First-principles data

compound & system & theory & remark & result \\
\hline
near-interface P vacancy, HfO$_2$ on In-terminated (001) InP & InP side of interface 1 (upper cation-terminated (001) face, against HfO$_2$), 8.0 Å deep, coordinated by 4 In & HISS & one site in one model; a metastable level in HSE06; the same calculation in HSE06 missed its lab check & energy of the 0/-1 transition level relative to the valence-band edge of InP 1.22 eV \\
P_In near the Al$_2$O$_3$/In-terminated InP(001) interface & 0.4 Å deep in InP, measured from interface 1 (upper cation-terminated (001) face of InP against Al$_2$O$_3$), 3 O + 2 P neighbours & HSE06 & one site in one model; one charge is only metastable; a charge may be bound only by the small cell; this method missed its lab check & energy of the 0/-1 transition level relative to the valence-band edge of InP 2.00 eV; CTL (0/-1) depth below the InP CBM -0.68 eV; E(0/-1) − E$_V$, with E$_V$ of amorphous Al$_2$O$_3$ 3.72 eV; trap level (0/-1) below E$_C$ of a-Al$_2$O$_3$ 1.72 eV; energy of the 0/-2 transition level relative to the valence-band edge of InP 1.76 eV; CTL (0/-2) depth below the InP CBM -0.44 eV \\